Formula & System & Theory & Remark & ΔEel(separated reactants → reactant complex) [kJ/mol] & Electronic energy of the first transition state relative to the separated reactants (Ge-F forms and Ge-Si breaks) [kJ/mol] & Electronic energy of the post-cleavage intermediate (new group on the central atom) minus the sum of the electronic energies of the isolated reactants [kJ/mol] & Electronic energy of the second transition state relative to the separated reactants (Ge-O forms and H transfer) [kJ/mol] & Electronic energy of the post-reaction complex with respect to the separated reactants [kJ/mol] \\
\hline
the aqueous cleavage of the Ge-Si bond of Ge(SiH3)3-SiH3 (a cluster model of SiGe) by F⁻ & 3 further explicit waters, etchant at 1 mol/L, direct path with no adduct & ωB97M-V/SMD//B3LYP-D4 & this method missed its lab check & -22.6 & 117.6 & 110.8 & 136.3 & 14.9 \\